Compound  Space group  System  Method  Remark  Isotropic ⁷³Ge hyperfine coupling a [MHz]  Axial ⁷³Ge hyperfine coupling b (A∥ = a + 2b) [MHz]
zinc-blende SiGe  F-43m  vacancy of Si, an ordered alloy, charge +1, spin 1/2, about C3v symmetry, nucleus: Ge with 3 Si at 2.40 to 2.42 Å, 3.78 Å from the atom with the most spin, mean of 3 alike  r2SCAN on HSE06 geometries  sensitive to the k-mesh; rough, as it's sensitive to the k-mesh; the isotropic part lacks core polarization  -24.2  -2.09